Simulation summary

1. single Mo adatom on Ta(110) with both in-plane lattice constants reduced by 1.5%: RPBE (remark: the same calculation in r2SCAN+rVV10 missed its lab check on metal adatoms) adsorption energy relative to the free atom (negative = bound) -4.712 eV
2. aluminum-doped Si3Ge (P-4m2) containing 2.5×10²⁰ cm⁻³ of substitutional Al_Ge (2.08% of that sublattice), ordered alloy, periodic dopants in charge state q = 0, undoped lattice parameters from r2SCAN, w/o SOC: LAK on r2SCAN geometries (remark: not checked against measurements) band velocity renormalization v/v_undoped at the Fermi surface (corrected for Brillouin-zone folding) 0.98, spectral weight of the unfolded band at the Fermi surface 93 %, Al contribution to the band at the Fermi level 1.5 %, percentage contribution of the replaced atom to the undoped band at the Fermi level 0.7 %